low-density amorphous InGaZnO$_4$ (5.53 g/cm³), O atom (bonded to 3 In and 1 Zn at 2.00 to 2.17 Å), defect-free, melt-quenched sample 1 by HSE06 on r²SCAN geometries (remark: such values missed their lab check; a learned potential made the glass; the sign means little, as η is near 1) => ¹⁷O quadrupolar coupling constant C_Q 1.79 MHz
In-Ga-Zn oxide (amorphous, 1:1:4 metal atomic ratio), O atom (bonded to 4 Zn; 2.92 Å from the defect) at interstitial H (charge +1; as a hydroxyl; nearest metals Zn at 2.3 Å, Zn at 2.4 Å, Zn at 2.4 Å, Zn at 2.6 Å and Zn at 2.7 Å) by DFT (r2SCAN) (remark: such values missed their lab check; a learned potential made the glass; includes a lasting rearrangement of the glass) => ¹⁷O quadrupolar coupling constant C_Q 3.15 MHz, EFG asymmetry parameter η 0.46
In-Ga-Zn oxide (amorphous, 3:1:1 metal atomic ratio), O atom (bonded to 3 In and 1 Zn at 2.06 to 2.29 Å), defect-free, melt-quenched sample 2 by DFT (r2SCAN) (remark: such values missed their lab check; a learned potential made the glass) => ¹⁷O quadrupolar coupling constant C_Q 3.09 MHz, EFG asymmetry parameter η 0.42
In-Ga-Zn oxide (amorphous, 4:2:3 metal atomic ratio), O atom (bonded to 1 In, 1 Ga and 2 Zn at 1.91 to 2.25 Å), defect-free, melt-quenched sample 6 by HSE06 on r²SCAN geometries (remark: such values missed their lab check; a learned potential made the glass) => ¹⁷O quadrupolar coupling constant C_Q -2.67 MHz
amorphous In-Ga-Zn oxide (In:Ga:Zn = 1:3:2), O atom (bonded to 1 Ga and 2 Zn; 3.33 Å from the defect) at an O vacancy (charge 0; the missing O was bonded to 3 Ga; nearest metals Ga at 1.4 Å, Ga at 1.6 Å, Ga at 3.3 Å, Zn at 3.3 Å and Zn at 3.3 Å) by DFT (r2SCAN) (remark: such values missed their lab check; a learned potential made the glass) => ¹⁷O quadrupolar coupling constant C_Q 4.47 MHz, EFG asymmetry parameter η 0.75
In-Ga-Zn oxide (amorphous, 4:1:1 metal atomic ratio), O atom (bonded to 2 In and 1 Ga at 1.82 to 2.30 Å), defect-free, melt-quenched sample 3 by HSE06 on r²SCAN geometries (remark: such values missed their lab check; a learned potential made the glass) => ¹⁷O quadrupolar coupling constant C_Q 4.78 MHz
a-InGaO (In:Ga = 3:1), O atom (bonded to 1 In and 2 Ga; 2.84 Å from the defect) at an O vacancy holding one H (charge -1; as H on metal; the missing O was bonded to 3 In and 1 Ga; nearest metals Ga at 1.3 Å, In at 1.7 Å, In at 2.6 Å, In at 2.6 Å and In at 3.7 Å) by HSE06 on r²SCAN geometries (remark: such values missed their lab check; a learned potential made the glass; metals trap two of the electrons, and in HSE06 such forms are almost never as stable as charge +1) => ¹⁷O quadrupolar coupling constant C_Q 5.88 MHz
amorphous In2O3, O atom (bonded to 4 In; 2.75 Å from the defect) at interstitial H (charge -1; as H on metal; nearest metals In at 1.8 Å, In at 1.9 Å, In at 2.8 Å, In at 2.9 Å and In at 3.5 Å) by DFT (r2SCAN) (remark: such values missed their lab check; a learned potential made the glass; usually not the lowest form at this charge) => ¹⁷O quadrupolar coupling constant C_Q -1.33 MHz, EFG asymmetry parameter η 0.20
amorphous In-Ga-Zn oxide (In:Ga:Zn = 1:3:6), O atom (bonded to 2 In and 1 Zn; 3.27 Å from the defect) at an O vacancy holding two H (charge 0; as two H on metals; the missing O was bonded to 1 In, 1 Ga and 1 Zn; nearest metals Ga at 2.2 Å, Zn at 2.2 Å, In at 2.3 Å, Zn at 3.3 Å and Zn at 3.5 Å) by DFT (r2SCAN) (remark: such values missed their lab check; a learned potential made the glass) => ¹⁷O quadrupolar coupling constant C_Q 4.36 MHz, EFG asymmetry parameter η 0.78
Ga$_2$O$_3$ in the amorphous state, O atom (bonded to 3 Ga at 1.80 to 1.92 Å) (the lower in coupling of 2 such), defect-free, melt-quenched sample 2 by HSE06 on r²SCAN geometries (remark: such values missed their lab check; a learned potential made the glass) => ¹⁷O quadrupolar coupling constant C_Q 4.49 MHz
In-Ga-Zn oxide (amorphous, 3:2:1 metal atomic ratio), O atom (bonded to 3 In and 1 Ga; 2.58 Å from the defect) (the higher in coupling of 2 such) at an O vacancy holding one H (charge +1; as H on metal; the missing O was bonded to 2 In and 2 Ga; nearest metals Ga at 2.1 Å, In at 2.2 Å, In at 2.2 Å, Ga at 2.4 Å and In at 3.5 Å) by DFT (r2SCAN) (remark: such values missed their lab check; a learned potential made the glass) => ¹⁷O quadrupolar coupling constant C_Q 2.96 MHz, EFG asymmetry parameter η 0.11
amorphous In-Ga-Zn oxide (In:Ga:Zn = 5:1:6), O atom (bonded to 1 In and 3 Zn; 3.47 Å from the defect) at interstitial H (charge -1; as H on metal; nearest metals Zn at 1.7 Å, Zn at 1.8 Å, Zn at 2.7 Å, Zn at 3.1 Å and Zn at 3.2 Å) by DFT (r2SCAN) (remark: such values missed their lab check; a learned potential made the glass; usually not the lowest form at this charge) => ¹⁷O quadrupolar coupling constant C_Q -2.82 MHz, EFG asymmetry parameter η 0.89
amorphous In-Zn oxide (In:Zn = 1:3), O atom (bonded to 4 Zn; 2.89 Å from the defect) at interstitial H (charge -1; as a hydroxyl; nearest metals Zn at 2.3 Å, Zn at 2.5 Å, Zn at 2.6 Å, In at 2.7 Å and Zn at 3.0 Å) by LAK on r²SCAN geometries (remark: such values missed their lab check; a learned potential made the glass; it may ionize in a larger cell; metals trap two of the electrons, and in HSE06 such forms are almost never as stable as charge +1) => ¹⁷O quadrupolar coupling constant C_Q 2.39 MHz
In-Ga-Zn oxide (amorphous, 2:1:1 metal atomic ratio), O atom (bonded to 4 In at 2.14 to 2.55 Å), defect-free, melt-quenched sample 4 by r²SCAN with semicore states (remark: such values missed their lab check; a learned potential made the glass) => ¹⁷O quadrupolar coupling constant C_Q 2.77 MHz
a-InZnO (In:Zn = 1:5), O atom (bonded to 4 Zn; 3.54 Å from the defect) at interstitial H (charge +1; as a hydroxyl; nearest metals Zn at 2.4 Å, Zn at 2.4 Å, Zn at 2.4 Å, Zn at 2.5 Å and Zn at 2.5 Å) by DFT (r2SCAN) (remark: such values missed their lab check; a learned potential made the glass) => ¹⁷O quadrupolar coupling constant C_Q -1.42 MHz, EFG asymmetry parameter η 0.23
a-InGaO (In:Ga = 2:1), O atom (bonded to 4 In at 2.13 to 2.31 Å), defect-free, melt-quenched sample 1 by r²SCAN with semicore states (remark: such values missed their lab check; a learned potential made the glass) => ¹⁷O quadrupolar coupling constant C_Q -2.73 MHz